cubic Nb6OsPd (Pm-3) was studied in r2SCAN meta-GGA, where its volume equals 17.2 Å³/atom.

tetragonal Ag16AlB15Se32 (I-4) was studied in r²SCANh, where its crystal density equals 5.96 g/cm³ and its ΔE vs. competing phases equals 49 meV per atom.

Within r2SCAN meta-GGA, tetragonal PrPt3B (P4mm) is found to have a K0 of 183 GPa.

Within r²SCAN+rVV10, Cd2SeS (P-4m2) is found to have a volume of 26.7 Å³/atom.